{"formula": "a shorted capacitor of polar (Pca21) Hf0.5Zr0.5O2 (001) between Ti-ended TiN(111) electrodes", "case": "8 cation planes thick, ordered alloy, rock-salt TiN strained to fit the film, abrupt single-domain model, polarization counted from cubic fluorite, with Pt in place of the metal of the electrode's first plane at its top interface", "xc": "RPBE on r2SCAN+rVV10 geometries", "remark": "not checked against measurements; an electrode reconstructed", "ΔΦBn (mean of top and bottom interfaces, up minus down polarization) [eV]": 0.36, "energy asymmetry between the polar states, E(Pup) − E(P_down) [J/m²]": -1.72}